Simulation summary

Task: estimate the RPBE result for the Ag-decorated (001) Σ5 twist GB in BCC Mo (solute coverage of 1.01 nm⁻²) (remark: the same calculation in r2SCAN missed its lab check).
Answer: E_seg at the most stable site (reference: most stable site in bulk Mo, negative = bound) -0.87 eV